r2SCAN+rVV10 with HSE06 band edges run on GaAlSb₂ (P-4m2), Sn on the Al site, ordered alloy, at the chemical-potential limit that minimizes the defect formation energy, μ_Sn = -0.01 eV and μ_Al = -0.48 eV referenced to the elements (remark: not checked against measurements) finished: defect formation energy at the valence band maximum (q = +1) = -0.29 eV, defect formation energy at the valence band maximum (q = -1) = 2.43 eV, defect formation energy at mid-gap = 0.26 eV
r2SCAN with HSE06 band edges run on HZO (P2₁), interstitial Co atom, alloy with ordered site occupancies, growth conditions best suited to forming the defect, μ_Co − μ_Co(elemental) = 0 eV (remark: a lower state may be missing; not checked against measurements) finished: defect formation energy at the valence band maximum (q = +3) = -4.59 eV, defect formation energy at the valence band maximum (q = +2) = -2.70 eV, defect formation energy at the valence band maximum (q = +1) = -0.05 eV, defect formation energy at the valence band maximum (q = 0) = 3.87 eV, defect formation energy at the valence band maximum (q = -1) = 8.52 eV, defect formation energy at the valence band maximum (q = -2) = 13.56 eV
HSE06 run on trigonal yttrium oxyfluoride, C on the Y site, μ_i = μ_i(pure element) for every species (remark: a hybrid suits this metal reservoir poorly; not checked against measurements) finished: defect formation energy at the valence band maximum (q = -4) = 30.64 eV
r2SCAN with HSE06 band edges run on MgAl2O4 spinel (Fd-3m), interstitial W, in the growth that favours it most, with chemical potentials relative to the elements of 0 eV for W (remark: a lower state may be missing; an unsure finite-size correction; not checked against measurements) finished: defect formation energy at the valence band maximum (q = +4) = -5.65 eV, defect formation energy at the valence band maximum (q = +3) = -2.98 eV, defect formation energy at the valence band maximum (q = -4) = 41.52 eV, defect formation energy at mid-gap = 7.79 eV
r2SCAN with HSE06 band edges run on B-Nb2O5 (C2/c), interstitial Cr, in the growth that favours it most, with chemical potentials relative to the elements of -1.45 eV for Cr (remark: a lower state may be missing; not checked against measurements) finished: defect formation energy at the valence band maximum (q = +3) = -9.58 eV, defect formation energy at the valence band maximum (q = +2) = -5.99 eV, defect formation energy at the valence band maximum (q = +1) = -2.37 eV, defect formation energy at mid-gap = -3.48 eV
r2SCAN+rVV10 with HSE06 band edges run on MgZnSe₂ (P-4m2), P on the Se site, ordered alloy, at the chemical-potential limit that minimizes the defect formation energy, μ_P = -0.38 eV and μ_Se = -1.48 eV referenced to the elements (remark: not checked against measurements) finished: defect formation energy at the valence band maximum (q = +2) = 1.17 eV, defect formation energy at the valence band maximum (q = +1) = 1.36 eV, defect formation energy at the valence band maximum (q = 0) = 1.52 eV, defect formation energy at the valence band maximum (q = -1) = 2.58 eV, defect formation energy at mid-gap = 1.11 eV
r2SCAN with HSE06 band edges run on GaAl₃P₄ (P-43m), Mn on the Al site, ordered alloy, at the chemical-potential limit that minimizes the defect formation energy, μ_Mn = -0.71 eV and μ_Al = -0.98 eV referenced to the elements (remark: not checked against measurements) finished: defect formation energy at the valence band maximum (q = +2) = 0.94 eV, defect formation energy at the valence band maximum (q = +1) = 0.83 eV, defect formation energy at the valence band maximum (q = 0) = 1.27 eV, defect formation energy at the valence band maximum (q = -1) = 2.08 eV, defect formation energy at mid-gap = 0.93 eV
r2SCAN with HSE06 band edges run on Si2CN4 (Aea2), Ru on Si's site, with chemical potentials relative to the elements of 0 eV for Ru and -2.98 eV for Si (remark: the host itself is unstable; the chemical potentials are unsure; the defect may not keep this charge in a larger cell; an unsure finite-size correction; not checked against measurements) finished: defect formation energy at the valence band maximum (q = +3) = 2.13 eV
r2SCAN with HSE06 band edges run on PZT 50/50 (R3m), Rh on the Zr site, dopant-favourable growth limit, (Δμ_Rh, Δμ_Zr) = (-0.62, -8.84) eV with respect to the elements (remark: not checked against measurements) finished: defect formation energy at the valence band maximum (q = +2) = -1.05 eV, defect formation energy at the valence band maximum (q = +1) = -0.35 eV, defect formation energy at the valence band maximum (q = 0) = 0.62 eV, defect formation energy at the valence band maximum (q = -1) = 1.81 eV, defect formation energy at the valence band maximum (q = -2) = 4.86 eV, defect formation energy at the valence band maximum (q = -3) = 7.79 eV
r2SCAN with HSE06 band edges run on GaAl₇N₈ (Cm), Pd on the Ga site, ordered alloy, at the chemical-potential limit that minimizes the defect formation energy, μ_Pd = -1.05 eV and μ_Ga = -0.27 eV referenced to the elements (remark: not checked against measurements) finished: defect formation energy at the valence band maximum (q = +2) = 4.38 eV, defect formation energy at the valence band maximum (q = +1) = 4.87 eV, defect formation energy at the valence band maximum (q = 0) = 6.21 eV, defect formation energy at the valence band maximum (q = -1) = 8.97 eV, defect formation energy at the valence band maximum (q = -2) = 12.68 eV, defect formation energy at mid-gap = 6.21 eV
r2SCAN with HSE06 band edges run on InAl₃As₄ (P-43m), Ti on the Al site, ordered alloy, at the chemical-potential limit that minimizes the defect formation energy, μ_Ti = -1.36 eV and μ_Al = -0.47 eV referenced to the elements (remark: the defect may not keep this charge in a larger cell; not checked against measurements) finished: defect formation energy at the valence band maximum (q = -2) = 6.02 eV
r2SCAN with HSE06 band edges run on ferroelectric LiNbO3 (R3c), Ba on Nb's site, in the growth that favours it most, with chemical potentials relative to the elements of -6.04 eV for Ba and -7.72 eV for Nb (remark: not converged with the cell's size; not checked against measurements) finished: defect formation energy at the valence band maximum (q = +3) = 1.55 eV, defect formation energy at the valence band maximum (q = +2) = 3.32 eV, defect formation energy at the valence band maximum (q = +1) = 4.67 eV, defect formation energy at the valence band maximum (q = 0) = 6.69 eV, defect formation energy at the valence band maximum (q = -1) = 8.31 eV, defect formation energy at the valence band maximum (q = -2) = 10.58 eV
r2SCAN with HSE06 band edges run on InAl3P4 (P-43m), Bi on P's site, an ordered alloy, in the growth that favours it most, with chemical potentials relative to the elements of -0.17 eV for Bi and -0.76 eV for P (remark: an unsure finite-size correction; not checked against measurements) finished: defect formation energy at the valence band maximum (q = +3) = 1.76 eV
r2SCAN with HSE06 band edges run on zinc-blende cadmium sulfide, Re on the Cd site, at chemical potentials of 0 eV (Re) and 0 eV (Cd) with respect to the elemental reference phases (remark: not checked against measurements) finished: defect formation energy at the valence band maximum (q = +2) = 1.09 eV, defect formation energy at the valence band maximum (q = +1) = 2.14 eV, defect formation energy at mid-gap = 3.19 eV